Calculated properties

Crystal & Case & Method & Remark & log₁₀ of the uptake selectivity ratio, oxidized Ru over SiO2, at 250 °C \\
\hline
disordered RuO2 layer on Ru(0001), with 3.8 OH per nm² (a model of ruthenium's native oxide) versus amorphous SiO2 with 4.1 OH per nm² & initial uptake of MoCl5 with no inhibitor, under 10 Pa of precursor & transition-state theory on optB88-vdW//r2SCAN+rVV10 (no better than guessing on published processes) & r2SCAN+rVV10 missed its lab check on sticking probabilities; first steps on ideal surfaces, not a film's selectivity; one patch of a glass that a learned potential made; the slab has a lower form; this approach missed its lab check on selectivity; uptake on SiO2 may be too low; uptake on oxidised Ru may be too high & 0.0 \\